Calculated properties

At the PBEsol level, monoclinic Pd2AlGe (space group P2_1/c) shows a computed band gap of 0.0 eV.